compound, space group, method, remark, formation enthalpy [eV per atom], experimental value
Sc₂Co₃Ga, R-3m, DFT-HSE06, -, -0.06, -
MgYIr2Ga2, P-3m1, DFT-PBEsol, -, -0.64, -
MgCd2ZnSTe3, Amm2, DFT-r2SCAN, -, -0.69, -
CaZn2Al2, P4/nmm, DFT-r2SCAN, -, -0.30, -
CaCu2SiSe4, I-42m, r2SCAN+rVV10, -, -0.78, -
ordered Mg₀.₂₅Cd₀.₂₅Zn₀.₅S, P3m1, r2SCAN+D3(BJ), -, -1.13, -
cubic ZnO₂, -, DFT-r2SCAN, -, -0.93, formation enthalpy -300 kJ/mol
SrZrP₂O₈, C2/m, r2SCAN+D3(BJ), -, -3.08, -
ordered Cd₀.₂₅Zn₀.₇₅Se₀.₅Te₀.₅, Pm, PET-MAD-S 1.6 (machine-learned potential), -, -0.70, -
SrCaHf2O6, Imm2, DFT-r2SCAN, doubtful: two programs disagree under PBEsol, -3.63, -
Sn5GeC4, Imm2, DFT-r2SCAN, -, 0.75, -
Ga3PAsSb, C222, PET-OMat-S (machine-learned potential), -, -0.25, -